With r2SCAN+rVV10, we obtain for La2Se3 (Pnma) a Pugh ratio (K/G) of 1.97, a longitudinal acoustic velocity of 4.24 km s⁻¹, a transverse sound velocity of 2.33 km s⁻¹, an average elastic wave velocity vm of 2.60 km s⁻¹, a Debye temperature (ΘD) of 255 K and a theoretical minimum κL of 0.54 W m⁻¹ K⁻¹. When La2Se3 (Th3P4 type, I-43d) is measured, the Debye temperature is 240 K (calorimetric, from lattice specific heat at 70 K).
With r2SCAN+rVV10, we obtain for C4H9NO3 (P2_12_12_1, orthorhombic) an energy above the ground-state hull of 117 meV per atom, a cohesive energy per atom of 4.37 eV atom⁻¹ and a calculated density of 1.43 g/cm³.
Calculations on NiKRb2F6 (I4/mmm, tetragonal) with r2SCAN+U yield a Ni–F nearest-neighbor distance of 1.78 Å, a K–F nearest-neighbor distance of 2.49 Å and a Rb–F nearest-neighbor distance of 3.08 Å.
With r2SCAN, we obtain for Y5Ir2O12 (C2/m) a max. atomic-sphere spin moment ms of 0.62 μB.
Calculations on RuNi12Fe3 (P4/mmm, tetragonal) with r2SCAN yield a Ru magnetic moment of 1.70 μB.
Calculations on Au6Rb3CsS5 (P31m, trigonal) with r2SCAN+rVV10 yield an energy above the ground-state hull of 12 meV per atom, a cohesive energy per atom of 3.48 eV atom⁻¹, a calculated density of 6.57 g/cm³ and a heat of formation with spin-orbit effects included of -0.696 eV atom⁻¹.
With r2SCAN, we obtain for Pt6NiW (I4/mmm, tetragonal) an absorptive part ε2 of the interband dielectric function averaged from 800 to 2500 nm of 75.
Calculations on YSc5Ga3 (P63/mcm) with r2SCAN yield an average QTAIM atomic volume of Y of 18.0 Å³, an average QTAIM atomic volume of Sc of 14.0 Å³ and an average QTAIM atomic volume of Ga of 34.4 Å³.
Calculations on CdCuAg2Br6 (P1, triclinic) with r2SCAN+rVV10 shifted to the HSE06 gap yield a calculated offset of the absorption onset above the band gap of 0.12 eV, an E_onset (direct absorption, α = 10/μm) of 1.32 eV, an α_dir(589 nm) of 18 per μm and an ideal PCE at 0.5 μm absorber thickness (direct transitions only) of 29.1 %.
With r2SCAN, we obtain for Cu3SnO4 (Cm) an elastic modulus c44 of 33.9 GPa, an elastic modulus c55 of 38.4 GPa, an elastic modulus c66 of 16.7 GPa, an elastic modulus c15 of -22.3 GPa, an elastic modulus c25 of -23.7 GPa and an elastic modulus c35 of -38.8 GPa.
With r2SCAN, we obtain for Mn2Mo (P6_3/mmc, hexagonal) a G of 102 GPa, a Young's modulus E of 232 GPa, a Poisson's ratio of 0.14, a calculated density of 8.42 g/cm³, a bulk modulus −V(∂P/∂V) of 105 GPa and an AU of 0.13.
With r2SCAN, we obtain for Ru-99 Mossbauer data on RuY2GeSi (C2/m, monoclinic) a Ru Mössbauer isomer shift with respect to ruthenium metal of -0.37 mm/s, a nuclear quadrupole coupling constant of ruthenium of -0.45 mm/s, a principal EFG component Vzz at the Ru site of -5.77 ×10²¹ V/m² and an EFG asymmetry (Ru) of 0.92.
Calculations on Cs4Na2ScGaF12 (R-3m) with r2SCAN shifted to the HSE06 gap yield an E_onset (direct absorption, α = 1/μm) of 9.11 eV, a calculated offset of the absorption onset above the band gap of 0.19 eV, an E_onset (direct absorption, α = 10/μm) of 9.36 eV, an α_dir(589 nm) of 0.00 per μm and an ideal PCE at 0.5 μm absorber thickness (direct transitions only) of 0.0 %.
With r2SCAN, we obtain for AlPt3Mg2 (Cmmm, orthorhombic) a volume-normalized absorption cross section of a small nanosphere in water (400–700 nm) of 18 μm²/μm³ and a volume-normalized absorption cross section of a small nanosphere in water (700–1350 nm) of 5.2 μm²/μm³.
With r2SCAN, we obtain for hcp Al (P63/mmc) a volume-normalized absorption cross section of a small nanosphere in water (400–700 nm) of 1.6 μm²/μm³ and a volume-normalized absorption cross section of a small nanosphere in water (700–1350 nm) of 0.59 μm²/μm³.
Calculations on Rh3CaB2 (P6/mmm, hexagonal) with r2SCAN yield a G of 112 GPa, a Young's modulus E of 284 GPa, a Poisson's ratio of 0.27, a calculated density of 7.88 g/cm³, a bulk modulus −V(∂P/∂V) of 206 GPa and an AU of 0.13.
With r2SCAN, we obtain for Fr2ScInF6 (Fm-3m) a V/N of 21 Å^3/atom.
With r2SCAN+rVV10 shifted to the HSE06 gap, we obtain for Ga2Ca2O2Se3 (P-3m1, trigonal) a refractive index in the long-wavelength limit of 2.29, an optical permittivity ε_opt of 5.25, a n at 589 nm of 2.40, a zero-frequency electronic birefringence Δn(0) of 0.150, an optical birefringence at 589 nm of 0.175 and an E_onset (direct absorption, α = 1/μm) of 2.97 eV.
With r2SCAN, we obtain for Hf3ZrAg2 (P4mm) a product of resistivity and electron mean free path along the least favourable axis of 25.1 ×10⁻¹⁶ Ω m².
With r2SCAN, we obtain for Ga9Ni2Ca (P6/mmm, hexagonal) an average QTAIM atomic volume of Ca of 16.0 Å³, an average QTAIM atomic volume of Ni of 13.5 Å³ and an average QTAIM atomic volume of Ga of 18.0 Å³.
Calculations on BaTlSeBr (R-3m, rhombohedral) with r2SCAN+rVV10 yield an electron effective mass mn* (density of states) of 3.2 m0, an effective density of states at the conduction band edge at 300 K of 1.5e+20 per cm³, a CB1–CB2 separation of 0.96 eV, a hole mass of 3.5 m0, a density of states effective mass of holes of 7.0 m0 and an effective density of states for holes at T = 300 K of 4.7e+20 per cm³.
Calculations on NaTlIn2Cl4 (P2/m) with r2SCAN+rVV10 shifted to the HSE06 gap yield a refractive index at 589 nm at 14° to the c axis of 2.30, a b-axis refractive index at 589 nm of 2.38 and an index of refraction at 32° to the a-axis for a wavelength of 589 nm of 2.38.
With r2SCAN+rVV10, we obtain for CaSrLi2Cl6 (R3, rhombohedral) an absolute value of eQV_zz/h at the calcium nucleus of 0.796 MHz and a Ca NQR frequency ν_NQR (highest line) of 0.171 MHz.
Calculations on Bi2La7SbN2 (I4/mmm, tetragonal) with r2SCAN+rVV10 yield an imaginary part of the interband dielectric function at 0.5 eV of 40, an imaginary part of the interband dielectric function at 0.75 eV of 31, an imaginary part of the interband dielectric function at 1 eV of 22, an imaginary part of the interband dielectric function at 1.25 eV of 14, an imaginary part of the interband dielectric function at 1.5 eV of 8.2 and an imaginary part of the interband dielectric function at 2 eV of 6.2.